transition-state theory on r²SCAN+rVV10 predicts that the reaction [C2H3O2]* + Hf(MeCp)2Me(OMe) → Me* + [C2H3O2]Hf(MeCp)2(OMe) (Hf(MeCp)2Me(OMe) = methoxo(methyl)bis(methylcyclopentadienyl)hafnium) at a full inhibitor layer of acetic acid (bound by AcOH + OH* → C2H3O2* + H2O; 3.4 per nm²), less one molecule per cell, on amorphous SiO2 with 4.1 OH per nm² (1.45 nm² cell, gas at 10 Pa) (remark: not checked against measurements; an unconfirmed saddle; one patch of a glass that a learned potential made; the separated products may be too high; the slab has a lower form; with estimated vibrations) has a log10 of the site-normalized net reaction rate in s⁻¹ at 150 °C, with competing channels neglected of -15.1, a log10 of the site-normalized net reaction rate in s⁻¹ at 250 °C, with competing channels neglected of -12.6 and a log10 of the site-normalized net reaction rate in s⁻¹ at 350 °C, with competing channels neglected of -10.9.